DFT results

free-standing (001) slab of polar orthorhombic (Pca21) Hf₀.₅Zr₀.₅O₂ with 6 cation layers, polar axis c, Hf and Zr in alternate planes, 1×2 cell, with 2 × (OH⁻ added on the positive face and H⁺ added on the negative face), doped with 1 La for Hf and 1 interstitial H per 53 Å² cell, dopants in the middle layers by r2SCAN+rVV10 (remark: not checked against measurements; includes a lasting rearrangement of the host; sensitive to the arrangement of H; its sign can depend on which middle layer the dopants took) → change on doping in the vacuum-level step (polarization's positive face minus polarization's negative face) -0.99 eV
two-atom system of uncharged Ne and Tl in free space, lowest-energy state found, with respect to the isolated atoms by scalar-relativistic CCSD(T) (remark: not checked against measurements; lacks spin-orbit coupling, which matters here) → interaction energy (1.5 Å apart) 12.53 eV, interaction energy (1.6 Å apart) 8.347 eV, interaction energy (1.8 Å apart) 3.812 eV, interaction energy (2 Å apart) 1.790 eV, interaction energy (2.2 Å apart) 0.850 eV, interaction energy (2.4 Å apart) 0.400 eV
hydroxylated (101) face of α-cristobalite SiO₂ with 4.9 OH nm⁻² present as single silanols, band of the Si-O stretch of OH bonded to Si (mixed with the bend of OH bonded to Si; motion of the slab's own bonds; 4 modes per cell) at the reacting site before the step O-H* + Si(nPr)(OMe)3 → O-Si(nPr)(OMe)2* + MeOH, A_cell = 1.6 nm² by PBEsol → mean length of the stretching bonds 1.642 Å
amorphous oxide with a metal composition of In:Ga:Zn = 1:2:1, O atom (bonded to 2 Ga and 1 Zn; 3.58 Å from the defect) at an O vacancy (charge +2; the missing O was bonded to 2 In and 1 Ga; nearest metals Ga at 2.0 Å, In at 2.0 Å, In at 2.9 Å, In at 3.4 Å and Ga at 3.5 Å) by HSE06 on r2SCAN geometries (remark: such values missed their lab check; a learned potential made the glass; includes a lasting rearrangement of the glass) → quadrupole coupling C_Q of ¹⁷O 6.01 MHz
B1 magnesium oxide, substitutional cadmium impurity at the magnesium site, charge-neutral by PBEsol → distance from Cd to O (the 6 nearest O) 2.22 Å, stretching force constant between Cd and O (the 6 nearest O) 5.3 eV/Å²
aqueous conversion of [Zn(C2O4)2(H2O)]²⁻ (trigonal bipyramidal, singlet, ligand bound by 4 carboxyl O) to [Zn(C2O4)2(H2O)2]²⁻ (octahedral, singlet, ligand bound by 4 carboxyl O), balanced by liquid water; ligand, in any protonation state: oxalate by r2SCAN-D4/SMD//B3LYP-D4 with no outer waters (remark: not checked against measurements) → standard Gibbs energy change at 25 °C 3.4 kJ/mol
B-doped Σ3 (112)[11̄0] symmetric tilt grain boundary of fcc Ir, solute coverage of one atom per 0.72 nm² by r2SCAN (remark: this method missed its lab check) → segregation energy from an interstitial site in bulk Ir (negative if bound) (most stable site) -1.60 eV
fluorinated (1̄11) facet of m-HfO₂ carrying 18.3 F per square nanometre, reaction Hf(OCH3)* + F* + Si(CH3)3(OCH3)(g) → Hf(OCH3)2* + SiF(CH3)3(g) at a top Hf atom (originally bonded to already come out onto the surface, 6.3 Å from its site, and has 6 F), rebuilt surface structure, A_cell = 1.31 nm² by r2SCAN+rVV10 (remark: not checked against measurements; includes a rearrangement of the surface; the surface has many rebuilt forms, and lower ones may exist; the surface is metastable, as it has a lower form) → reaction energy of the ligand's uptake -0.37 eV
polar orthorhombic (Pca21) ZrO₂ with Y on 6.25% of the cation sites and Nb on 6.25% of the cation sites, -2% biaxially strained (001) film, disorder represented by a single Zr₂₈Y₂Nb₂O₆₄ SQS, concerted polarization flip, polar and spacer layers exchanging roles by HSE06 on r2SCAN+rVV10 geometries (remark: not checked against measurements) → switching barrier 34.8 meV per formula unit
silicon-I, substitutional zinc dopant next to a fluorine interstitial, charge 0, spin 1/2, about Cs symmetry, nucleus: Si with 1 Zn at 2.32 Å and 3 Si at 2.32 to 2.35 Å, 4.12 Å from the atom with the most spin, mean of 2 alike by r2SCAN on HSE06 geometries (remark: the isotropic part lacks core polarization) → isotropic ²⁹Si hyperfine coupling a -11.4 MHz, axial ²⁹Si hyperfine coupling b (A∥ = a + 2b) -5.77 MHz
NH₂/NH-terminated amorphous Si₃N₄ (4.3 NH₂/nm², 4.3 NH/nm²), reaction N-H* + Ru(EtCp)(NC4H4) → N-Ru(EtCp)* + pyrrole (Ru(EtCp)(NC4H4) = (ethylcyclopentadienyl)(pyrrolyl)ruthenium), slab cell with a surface area of 1.16 nm² by r2SCAN+rVV10 (remark: not checked against measurements; its edge-sharing tetrahedra may be unusually reactive; one patch of a glass that a learned potential made; the slab has a lower form) → reaction energy (from the separated reactants to the adsorbed products) 0.21 eV, reaction energy (from the separated reactants to the separated products) 1.52 eV, desorption energy of the gaseous product 1.31 eV
monoclinic β-Ga₂O₃ (C2/m) with 1.67% of the O atoms replaced by H (9.5×10²⁰ cm⁻³), periodic supercell, dopant charge state q = 0, site next to 3 Ga (1 on tetrahedral sites), undoped r2SCAN cell parameters, site point group m, SOC not included by HSE06 on r2SCAN geometries (remark: not checked against measurements) → theoretical band gap of the undoped host 4.151 eV